Computed values

Task: estimate the r2SCAN result for the (10-11) surface of Fe3Si2Y (P6/mmm).
Answer: specific surface energy 2.08 J/m^2

Task: estimate the r2SCAN result for the (4 1 1) surface of Ni3O9Pb2 (I23).
Answer: specific surface energy 0.99 J/m^2

Task: estimate the r2SCAN result for the (11-22) surface of bismuth uranate (Bi2UO6) (P-3m1).
Answer: specific surface energy 0.65 J/m^2

Task: estimate the r2SCAN result for the (1 1 0) surface of half-Heusler AsCaLi.
Answer: specific surface energy 0.68 J/m^2

Task: estimate the r2SCAN result for the (0 0 1) surface of C2NdO6 (C2/c).
Answer: specific surface energy 0.36 J/m^2

Task: estimate the r²SCAN+rVV10 result for the (100) surface of MnCH3PO3·H2O (Pnma).
Answer: specific surface energy 0.08 J/m^2

Q: What does r2SCAN give for the (1 1 3) surface of dihafnium silicide (Hf2Si) (Fddd)?
A: The specific surface energy is 2.46 J/m^2.

Task: estimate the r²SCAN+U result for the (0 0 1) surface of CdFe2O6Sn (Pbcm) (remark: may be polar).
Answer: specific surface energy 1.38 J/m^2

Q: What does r2SCAN give for the (10-11) surface of MnCoAs (P-62m)?
A: The specific surface energy is 1.07 J/m^2.

Task: estimate the r2SCAN result for the (10-14) surface of Co3Si5 (R-3m) (nonmagnetic calculation).
Answer: specific surface energy 1.56 J/m^2

Task: estimate the r²SCAN+rVV10 result for the (0 0 1) surface of CrISe (Pmmn).
Answer: specific surface energy 0.13 J/m^2

Q: What does r2SCAN give for the (116) surface of Zr3Co2Pd2Sn3 (I-4m2)?
A: The specific surface energy is 1.70 J/m^2.